Ti3Ta3Al2C4 [P-3m1] / DFT (r2SCAN) / volume per atom: 12.9 Å³ per atom